Calculated properties

- Ag1 Cr1 Te2 (space group Cm, #8): r²SCAN (remark: not the ground state) maximum atom-resolved spin moment 3.248 μ_B
- Si1 Y2 Zn1 (space group P4/mmm, #123): HSE06 computed bandgap 0.0 eV
- NbWS5 (space group P21/m): HSE06 (remark: doubtful: it includes the strain energy of another functional's geometry) E_f -0.8 eV/atom
- Fe2 Ni9 Pb1 (space group P4/mmm, #123), in the Fe2Ni9Ge lattice: PBEsol magnetization M 0.8 μB per atom
- dimagnesium titanate (Mg2TiO4) (space group Imma, #74): HSE06 computed Eg^dir 5.200 eV
- lanthanum yttriate (LaYO3) (space group P-6m2, #187), under biaxial strain of -0.8% in the (0001) plane: HSE06 electron band mass 0.52 m_e
- Hf1 Pd4 Zn1 (space group F-43m, #216): OFR2 mean atomic volume 16 Å^3/atom
- Co4 Fe1 Ru1 (space group Pmmm, #47): PBEsol magnetization M 1.2 μB per atom